{"compound": "isolated slab with 8 metal-atom layers built from bulk P42/nmc ZrO2 in the (101) orientation", "system": "indexed on a 3.6 × 3.6 × 5.2 Å cell, bare", "method": "r2SCAN+rVV10", "remark": "the same calculation in HSE06 missed its lab check; the k-mesh can miss a band edge", "mean bulk-based ionization potential (IP) of the top and bottom surfaces [eV]": 7.56}
{"compound": "freestanding (100)-oriented rutile TiO2 (P42/mnm) film 6 cation layers thick", "system": "2×2 cell, with 3 HCl taken up on each face per 54 Å² cell", "method": "one-shot HSE06 on r2SCAN+rVV10 orbitals and geometries", "remark": "this method missed its lab check; sensitive to the arrangement of H; the k-mesh can miss a band edge", "bulk-referenced IP of the surface with the higher vacuum energy [eV]": 8.83, "IP (bulk VBM, lower-vacuum-level side) [eV]": 8.76}